Simulation summary

Crystal, Symmetry, System, Method, Remark, Result
Sr2PtO2S2, Imm2, -0.5% uniaxial strain along [001], MACE-MPA-0 (machine-learned potential), -, E_strained − E_unstrained 0.171 meV atom⁻¹; uniaxial tensile stress (negative in compression) -0.555 GPa
Cd3SeTe2, Imm2, "+2.25% biaxial strain in the (001) plane, other dimensions held", PBEsol, doubtful, E_strained − E_unstrained 8.291 meV atom⁻¹
scandium gallium aluminum oxide (Sc2GaAlO6), P-6m2, "+1.5% biaxial strain in the (10-10) plane, other dimensions held", MACE-MPA-0 (machine-learned potential), -, E_strained − E_unstrained 5.845 meV atom⁻¹; mean in-plane stress σ∥ (positive = tensile) 5.510 GPa
scandium tantalum boride (ScTaB2), Pmn21, +0.75% uniaxial strain along [010], PET-MAD-S 1.6 (machine-learned potential), -, E_strained − E_unstrained 0.683 meV atom⁻¹; uniaxial tensile stress (negative in compression) 2.395 GPa
TaNbN2, Imm2, +3% biaxial strain in the (001) plane, TPSS, -, E_strained − E_unstrained 46.10 meV atom⁻¹; mean in-plane stress σ∥ (positive = tensile) 21.24 GPa
RuNi6Al intermetallic, P4/mmm, +0.8% uniaxial strain along [110], SevenNet-0 (machine-learned potential), -, E_strained − E_unstrained 0.283 meV atom⁻¹; uniaxial tensile stress (negative in compression) 1.009 GPa
hafnium zirconium oxide (HfZrO4), P-4m2, -0.8% biaxial strain in the (110) plane, PET-OMAD-S (machine-learned potential), -, E_strained − E_unstrained 1.766 meV atom⁻¹; mean in-plane stress σ∥ (positive = tensile) -3.329 GPa
double perovskite Na2LiAlH6, -, -2% uniaxial strain along [110], PET-OMAD-S (machine-learned potential), -, E_strained − E_unstrained 0.892 meV atom⁻¹; uniaxial tensile stress (negative in compression) -1.503 GPa